Calculated properties

We ran DFT (r2SCAN) on NiRuZnAl in Pmmm and found that its electronic DOS at the Fermi energy is 0.42 per eV per atom.